formula, space group, functional, formation energy [eV atom⁻¹]
HfZr3O, R-3, r²SCAN, -1.21